compound & space group & system & method & remark & ¹⁷O HFC principal value A$_{ii}$ (lowest in magnitude) [MHz] & oxygen-17 hyperfine interaction tensor eigenvalue with the middle absolute value [MHz] & ¹⁷O HFC principal value A$_{ii}$ (greatest in magnitude) [MHz] & A$_{iso}$^core(¹⁷O) [MHz] \\
\hline
Hf1 O4 Zr1 & Pc & Hf-site Sr, polar orthorhombic phase, Hf and Zr in alternate (001) planes, charge -1, spin 1/2, about C1 symmetry, nucleus: O with 1 O at 2.08 Å, 2 Zr at 2.19 to 2.35 Å and 2 Hf at 2.20 to 2.25 Å, 2.08 Å from the atom with the most spin & HSE06 & this charge is never the stable one & -16.4 & -16.8 & -193 & 50.2 \\